Simulation summary

compound  symmetry  system  functional  remark  result
Al2O3 on As-terminated In0.5Ga0.5As(001)  -  As atom (bonded to 1 S at 2.39 Å, 1 Ga at 2.60 Å and 1 In at 2.69 Å; bonded to the added S; 0.9 Å into the In0.5Ga0.5As from the interface) at an As dangling bond (backed by one As, one Ga and one In) with S in place of the As (charge 0; 1.3 Å into the In0.5Ga0.5As from the interface) in a stack  PBEsol ΔSCF on HSE06 geometries  atoms' shifts narrowly missed their lab check; one small model of the interface; the alloy is an ordered stand-in  shift in the arsenic 3d core-electron binding energy from its mean inside the pristine In0.5Ga0.5As 0.39 eV; initial-state part of ΔE_B(As 3d) w.r.t. the mean E_B of interior sites in In0.5Ga0.5As with the defect absent 0.39 eV; As 3d CLS, final-state term (zero at the mean line inside defect-free In0.5Ga0.5As) 0.00 eV
4H-carborundum  -  vacancy–As defect pair (V_Si–As_Si), 4H polytype, charge -3, on the Si site with 4 C at 1.88 to 1.89 Å and the Si site with 4 C at 1.89 to 1.90 Å, atom: As with 4 C at 1.82 to 1.96 Å, part of the defect  PBEsol ΔSCF on r²SCAN geometries  such values missed their lab check  As 3d core-level binding energy shift relative to substitutional As on the Si site in charge state +1 -1.91 eV
zinc-blende GaAs  F-43m  Tc on Ga's site, charge 0, atom: As with 1 Tc at 2.39 Å and 3 Ga at 2.47 Å, 2.4 Å from the defect  HSE06 ΔSCF on r²SCAN geometries  such values missed their lab check; one k-point can split like atoms by about 0.3 eV  As 3d core-level shift (CLS) referenced to the ideal bulk crystal -0.13 eV
CuAu-I ordered In0.5Ga0.5As  -  H–S defect pair (H_i–S_As), In and Ga in alternate (001) planes (the real alloy is mostly random), charge 0, atom: As with 2 Ga at 2.45 to 2.46 Å and 2 In at 2.61 to 2.64 Å, 3.0 Å from the defect  r²SCAN ΔSCF  such values missed their lab check; one k-point can split like atoms by about 0.3 eV  As 3d core-level shift (CLS) referenced to the ideal bulk crystal -0.13 eV; initial-state component of the arsenic 3d XPS chemical shift, referenced to the defect-free host -0.15 eV; screening contribution to the As 3d binding-energy shift with respect to the pristine crystal 0.02 eV
Al2O3 on arsenic-terminated (001) GaAs  -  As atom (bonded to 1 As at 2.48 Å, 2 Ga at 2.49 to 2.57 Å and 1 Al at 2.72 Å; 2.5 Å from the defect's centre; 0.9 Å into the GaAs from the interface) at an As dangling bond (backed by two Ga and one Al) (charge +1; 1.0 Å into the GaAs from the interface) in a stack  HSE06 ΔSCF  atoms' shifts narrowly missed their lab check; one small model of the interface  XPS binding-energy shift of As 3d from the same atom's defect-free value 1.32 eV
germanium-I  -  Sb–As defect pair (Sb_Ge–As_Ge), at the measured lattice, charge 0, atom: As with 5 Ge at 2.43 to 3.14 Å, part of the defect  r²SCAN ΔSCF  such values missed their lab check; one k-point can split like atoms by about 0.3 eV  As 3d core-level binding energy shift relative to substitutional As on the Ge site in charge state +1 -1.24 eV; initial-state component of the As 3d XPS chemical shift, referenced to arsenic substituting for germanium in the +1 charge state -1.17 eV; final-state contribution to the As 3d core-level shift relative to As on the Ge site in charge state +1 -0.07 eV
wurtzite GaN  P63mc  As on N's site next to Ca on Ga's site, charge +3, atom: As with 2 N at 1.89 to 2.18 Å, 1 Ga at 2.39 Å and 1 Ca at 2.62 Å, part of the defect  r²SCAN ΔSCF  such values missed their lab check  As 3d core-level binding energy shift relative to substitutional As on the Ga site in charge state +2 -1.83 eV; initial-state component of the As 3d XPS chemical shift, referenced to arsenic substituting for gallium in the +2 charge state -1.61 eV; final-state contribution to the As 3d core-level shift relative to As on the Ga site in charge state +2 -0.22 eV